r²SCAN ΔSCF on HSE06 geometries predicts that an As atom (bonded to 1 Ga at 2.42 Å, 2 Al at 2.45 to 2.63 Å and 1 In at 2.63 Å; 3.7 Å from the defect's centre; 1.0 Å into the In0.5Ga0.5As from the interface) at a regular As-As bond with added F (charge -1; 0.2 Å into the In0.5Ga0.5As from the interface) in a stack of Al2O3 on As-terminated In0.5Ga0.5As(001) (remark: atoms' shifts narrowly missed their lab check; one small model of the interface; the alloy is an ordered stand-in; the passivant doesn't stay bonded at the defect) has an As 3d core-level shift relative to the same atom in the defect-free structure of -0.77 eV.